{"compound": "cyclo[CH2CH2CH2CH2CH2CH2] adsorbed on Ir(111)", "method": "rev-vdW-DF2", "intramolecular C–C bond length of the adsorbed species [Å]": 1.52}